DFT results

[DD-RSH-CAM] GaAl₇N₈ (Cm), Siᵢ center, an ordered alloy (remark: a lower state may be missing; this method missed its lab check): ε(2+/4+) − Ev = 2.84 eV, Ec − ε(2+/4+) = 3.15 eV, ε(0/2+) − Ev = 4.07 eV, Ec − ε(0/2+) = 1.92 eV, ε(1−/0) − Ev = 4.61 eV, Ec − ε(1−/0) = 1.37 eV
[B2GP-PLYP-D3(BJ)//ωB97X-D3(BJ)] gas-phase dissociative electron attachment e⁻ + GePhCl3 → GePhCl2 + Cl⁻ (remark: not checked against measurements): reaction threshold energy from thermochemistry at 0 K = 0.45 eV
[PBEsol + non-self-consistent spin-orbit coupling on rescaled r2SCAN geometries] TaAs (I4₁md), free-standing (112) slab, 1.12 nm thick,, 10 atomic layers, unlike faces with the top one Ta-terminated, 300 K, current along [11-1] (remark: not checked against measurements; functionals differ widely on its moments): G_ball/W (ΔEF = -0.2 eV) = 2.79 G₀/nm, G_ball/W (ΔEF = -0.1 eV) = 3.46 G₀/nm, G_ball/W (ΔEF = +0.1 eV) = 2.38 G₀/nm, G_ball/W (ΔEF = +0.2 eV) = 2.06 G₀/nm
[DFT-PBEsol] Bi/Na-substituted SrTiO₃ in the perovskite structure (1 Sr-site Bi and 1 Sr-site Na per 4 f.u.), lowest arrangement found, stress-free, space group Pm, pseudocubic axes a ≤ b ≤ c, single domain at 0 K and fixed strain (remark: the same calculation in r2SCAN+rVV10 missed its lab check; the cell is polar, so this may be a frozen ferroelectric's response; omits the quantum motion that keeps real SrTiO3 non-polar): mean static relative permittivity = 68.8, εs along a = 77.5, static relative permittivity along the b axis = 95.1, zero-frequency relative permittivity for E ∥ c = 33.7
[r2SCAN+rVV10//rev-vdW-DF2] surface-bound OH on the (211) facet of rhodium, 1.07 nm² cell (remark: the surface itself rearranges; at best metastable in rev-vdW-DF2; the slab's lower magnetic state isn't used): integral formation energy per adsorbate at 17.8 nm⁻², H₂O(g)/H₂(g) references = 0.05 eV
[LAK on r2SCAN geometries] amorphous In-Ga oxide (In:Ga = 2:1), O atom (bonded to 1 In and 2 Ga; 2.49 Å from the defect) at an O vacancy holding two H (charge 0; as two H on metals; the missing O was bonded to 3 In and 1 Ga; nearest metals Ga at 1.9 Å, In at 2.2 Å, In at 2.3 Å, In at 2.5 Å and In at 3.4 Å) (remark: such values missed their lab check; a learned potential made the glass; the sign means little, as η is near 1): electric quadrupole coupling constant C_Q of the O-17 nucleus = 3.63 MHz
[LC-ωPBE-D3(BJ)/SMD//B3LYP-D4] Si–Si bond oxidation by H₂O₂ in the presence of NH₃ in water (SiH₂(SiH₃)-SiH₃ cluster model of Si), 3 further explicit waters, etchant at 1 mol/L, its parts already together, an alternative to the lowest path found, one-step oxidation (remark: this method missed its lab check): Gibbs energy of activation at 25 °C taken as the largest increase from the reactants or any preceding minimum = 108.6 kJ/mol
[DFT (LDA)] hexagonal GaN (layered, basal planes fixed flat) with 6.25% Zn cation-site occupancy and a compensating N-site vacancy fraction of 2.08%, stress-free, one quasi-random Ga45Zn3N47 cell (remark: not checked against measurements): energy referenced to the wurtzite polymorph = 439.2 meV per formula unit
[DFT-PBEsol] V2B3 (Cmcm) (remark: not checked against measurements): combined area of the spin-up and spin-down Fermi surfaces = 30.5 Å⁻², average Fermi velocity = 4.33 ×10⁵ m/s, density of states at the Fermi level = 0.395 states/(eV atom)
[r2SCAN+rVV10] monomeric trimethylaluminum on bare GaSb(110), coverage 0.63 per nm², intact: net QTAIM charge of the adsorbate = 0.17 e, E_vac(after adsorption) − E_vac(before adsorption) = -0.20 eV
[r2SCAN ΔSCF] amorphous oxide with a metal composition of In:Ga:Zn = 1:3:2, metal with a share of the trapped electrons at interstitial H (charge -1; with two electrons trapped on metals) (remark: not checked against measurements; a learned potential made the glass; without the cell's charged background, about 0.2 eV higher per unit of positive charge; some sites may ionize in a larger cell; some sites include a lasting rearrangement of the glass; most sites are probably less stable than at charge +1): ΔEB(In 3d) relative to the In average in the defect-free film (mean of 14 sites where the atom is In) = -0.55 eV, In 3d XPS binding-energy shift from the element's average in the defect-free film (lowest of 14 sites occupied by In) = -0.90 eV, In 3d chemical shift with respect to the average In 3d binding energy in the defect-free film, highest of 14 sites where that atom is indium = -0.22 eV, site-averaged In 3d CLS in 3-fold oxygen coordination (5 sites, site BE minus mean In BE in the defect-free film) = -0.65 eV, site-averaged In 3d CLS in 4-fold oxygen coordination (6 sites, site BE minus mean In BE in the defect-free film) = -0.43 eV
[RPBE on rescaled rev-vdW-DF2 geometries] Ir substituting for one Cu atom at a depth of 3.5 Å in Al-terminated θ-CuAl₂(001) (remark: the same calculation in rev-vdW-DF2 missed its lab check on pure metals): E_sub (Ir replacing Cu, solid Ir and Cu as references) = -1.78 eV
[r2SCAN+rVV10] HNEtMe adsorbed on bare monoclinic ZrO2(-111), coverage 0.75 per nm², intact: substrate deformation energy E_def,sub = 0.19 eV, adsorbate deformation energy = 0.06 eV, adsorbate-surface interaction energy relative to the deformed fragments = -1.83 eV, nonlocal dispersion component of E_ads = -0.39 eV
[PBEsol ΔSCF on r2SCAN+rVV10 geometries] hydroxyl-terminated hexagonal La₂O₃(0001) with a surface OH density of 10.0 nm⁻², Cl atom (in Cl3Hf; bonded to Hf, and to La of the surface; accepting 2 H bonds from O; one of 2 alike) of the adsorbed product of the step O-H* + HfCl4 → O-HfCl3* + HCl, coverage 0.83 per nm² (remark: not checked against measurements; one of several forms of this termination; the surface is metastable, as it has a lower form; the product may have lower forms; a little less sure, as it converged slowly): Cl 2p3/2 core-level shift with respect to Hf-bound Cl in gaseous HfCl₄ = -3.81 eV
[rev-vdW-DF2//r2SCAN+rVV10] clean Cu(111), reaction Hf(NEtMe)4 → Hf(NEtMe)3* + NEtMe* (Hf(NEtMe)4 = tetrakis(ethylmethylamido)hafnium) at a full inhibitor layer of acetylacetone (enol) (bound by Hacac → C5H7O2* + ½ H2; 2.7 per nm²), 1.48 nm² cell (remark: not checked against measurements; the inhibitors move aside, over an unknown barrier; the top may be a constrained point on the way into the layer): transition-state energy relative to the separated reactants = 0.10 eV, ΔE‡ shift of the TS level by the inhibitor (inhibited − uninhibited, best site on each) = 0.96 eV
[LAK on r2SCAN geometries] glassy InGaZnO₄, In atom (bonded to 5 O; 3.28 Å from the defect) at interstitial H (charge -1; as a hydroxyl; nearest metals Ga at 2.5 Å, In at 2.6 Å, Zn at 2.8 Å, Zn at 2.9 Å and In at 3.1 Å) (remark: such values missed their lab check, which had only other elements; a learned potential made the glass; it may ionize in a larger cell; metals trap two of the electrons, and in HSE06 such forms are almost never as stable as charge +1; the sign means little, as η is near 1): ¹¹⁵In C_Q = -163 MHz
[DFT-r2SCAN] an extra Mo atom in amorphous MoN, relaxed from the largest voids, mean over sites (remark: this method missed its lab check; a learned potential made the glass; some hops don't start from their lowest state; single hops understate the barrier to diffusion): energy barrier of the most facile single hop = 1.18 eV, dissolution energy at the saddle point of the lowest-barrier hop, relative to bulk Mo = 1.64 eV
[binary-encounter-Bethe (BEB) theory on Hartree-Fock orbitals with an ωB97M-V threshold] gaseous GaMe2I, name: iododimethylgallium (remark: not checked against measurements): Maxwellian-averaged ionization rate coefficient at an electron temperature of 2 eV = 6.3e-16 m³/s, Maxwellian-averaged ionization rate coefficient at an electron temperature of 3 eV = 4.4e-15 m³/s, Maxwellian-averaged ionization rate coefficient at an electron temperature of 5 eV = 2.5e-14 m³/s, Maxwellian-averaged ionization rate coefficient at an electron temperature of 10 eV = 1.1e-13 m³/s
[RPBE//PBE0-D3(BJ)] gas-phase reaction SiH3I → SiH2 + HI (remark: not checked against measurements): reaction enthalpy at 298 K = 283.5 kJ/mol
[rev-vdW-DF2] reaction CH₃CCCCH₂* → CH₂CCCCH₂* + H* on Ru/Si-terminated CsCl-type RuSi(110) (remark: this method missed its lab check): activation energy from the adsorbed reactant = 0.78 eV
[r2SCAN+rVV10] a 5-layer stack of WS2 in AbA BcB CaC BcB CbC stacking, sites lettered from the bottom, anions in capitals (remark: not checked against measurements): electrostatic potential offset of layer 5 relative to layer 4 (averaged over each layer's atoms, layers labelled from the bottom) = -7.1 mV, upward e⁻ transfer (layer 4 → layer 5) = 0.10 ×10¹² cm⁻²
[r2SCAN+rVV10 with HSE06 band edges] hexagonal CdSe, Si_Se center, in the growth that favours it most, with chemical potentials relative to the elements of 0 eV for Si and -1.45 eV for Se (remark: an unsure finite-size correction; not checked against measurements): formation energy E_f of the defect with charge +4 for a Fermi level at the top of the valence band = 1.08 eV
[unimolecular rate theory on CCSD(T)//PBE0-D3(BJ)] gaseous CH3CH2CH2N(CH3)CH3, 10 Pa in 100 Pa of N2 (remark: the same calculation in ωB97M-V missed its lab check on main-group rates): lg(k_upper / s⁻¹) at 100 °C, one-step unimolecular decomposition, sum over channels = -25.2, lg(k_upper / s⁻¹) at 200 °C, one-step unimolecular decomposition, sum over channels = -15.5, lg(k_upper / s⁻¹) at 300 °C, one-step unimolecular decomposition, sum over channels = -9.2, lg(k_upper / s⁻¹) at 400 °C, one-step unimolecular decomposition, sum over channels = -4.7, temperature giving an upper bound of 0.01 s⁻¹ on the total first-order rate constant for one-step unimolecular decomposition = 480 °C
[optB88-vdW//rev-vdW-DF2] NH₃ adsorbed on the Ru(0001) surface at an ethylbenzene precoverage of 1.3 nm⁻², 1.59 nm² cell, PhEt: ethylbenzene (remark: the same calculation in rev-vdW-DF2 missed its lab check on clean surfaces): adsorption energy E_ads (negative = bound) = -0.97 eV
[ωB97M(2) with measured sublimation enthalpies and rev-vdW-DF2's formation energy of the solid] reaction Ti(CH3)Cl3(g) + 21/2 SiH2Cl2(g) → TiSi2(s) + SiCl3CH3(g) + 6 SiHCl3(g) + 3/2 SiCl2(g) + 15/2 H2(g) (remark: the same calculation in ωB97M-V missed its lab check): reaction enthalpy ΔH at T = 298 K = -0.04 eV
[ωB97M-V//ωB97X-D3(BJ)] the gas-phase dissociation AlMe2(StBu)⁺ → AlMe(StBu) + CH3⁺ (remark: not checked against measurements): dissociation energy D_0 = 5.08 eV
[HSE06 on r2SCAN geometries] amorphous In-Ga-Zn oxide (In:Ga:Zn = 2:1:1), Zn atom (bonded to 5 O at 2.01 to 2.15 Å), defect-free, quenched sample 1 (remark: such values missed their lab check; a learned potential made the glass): ⁶⁷Zn NMR quadrupolar coupling parameter C_Q = -8.6 MHz
[LC-ωPBE-D3(BJ)/SMD//B3LYP-D4 with no outer waters] aqueous conversion of [Hf(NCS)(OH)3(H2O)2] (distorted octahedral, singlet, ligand bound by 1 N) to [Hf(NCS)(OH)3(H2O)3] (pentagonal bipyramidal, singlet, ligand bound by 1 N), balanced by liquid water; ligand, in any protonation state: thiocyanate (remark: not checked against measurements): standard Gibbs energy change (ΔG°, 25 °C) = 34.4 kJ/mol
[r2SCAN on r2SCAN+rVV10 geometries] clean α-Al₂O₃(0001) slab, surface Al atom (bonded to 3 O, and to F of the adsorbate; 0.4 Å above the adsorbate-free surface's top heavy atom) beside intact adsorbed SiF4, coverage 0.73 per nm² (remark: partly dissociated, with a bond stretched by over 18%; a bond of the surface opens): Bader effective charge of aluminum in the ground state = 2.49 e, Q_Bader of Al (final state, incl. core-hole charge) = 2.98 e
[B2GP-PLYP-D3(BJ)//ωB97X-D3(BJ)] gaseous SiBr3, name: tribromosilyl radical: IE_ad = 7.57 eV
[scalar-relativistic r2SCAN] an isolated pair of neutral Cr and Ga atoms, lowest electronic state found, head-on collision, by centre-of-mass energy (remark: not checked against measurements): distance of closest approach r0 at E = 1 eV = 1.909 angstrom, distance of closest approach r0 at E = 3 eV = 1.756 angstrom, distance of closest approach r0 at E = 10 eV = 1.513 angstrom, distance of closest approach r0 at E = 30 eV = 1.259 angstrom, distance of closest approach r0 at E = 100 eV = 0.989 angstrom, distance of closest approach r0 at E = 300 eV = 0.749 angstrom
[r2SCAN+rVV10] W(NtBu)2(NMe2)2 adsorbed on 4H-SiC(0001), with one OH on each top Si atom, coverage 0.56 per nm², intact (remark: an idealized termination): nearest nonbonded approach of adsorbate H to surface H = 2.04 angstrom